Computed values

r2SCAN predicts that CaZrSb (P4/nmm) (remark: doubtful) has an intraband plasma frequency ωp (E ∥ c) of 0.531 eV and a ρ0λ along c of 903.3 10⁻¹⁶ Ω m². r2SCAN predicts that AlGaN₂ (#59) (sheared by +1.5% between the [010] and [001] axes) has an average nearest-neighbour interatomic distance of 2.036 angstrom, a minimum distance from Ga to its nearest neighbors of 2.063 angstrom and a maximum first-shell Ga–neighbour separation r_max of 2.118 angstrom.